Computed values

MoSeTe [P-3m1], sheet, 2 layers by GLLB-SC -> hole eff. mass (directional harmonic avg.) 0.770 m_0